DFT results

With r2SCAN, we obtain for Ce on La's site in hexagonal La2O3 in P-3m1 (remark: the spin is unsure; this charge state isn't settled) an on-site magnetic moment of Ce in the -1 charge state, integrated over the PAW sphere of 1.06 μ_B. With r2SCAN, we obtain for Ce on Si's site in β-Si3N4 in P63/m (remark: the spin is unsure) an on-site magnetic moment of Ce in the -2 charge state, integrated over the PAW sphere of 1.17 μ_B.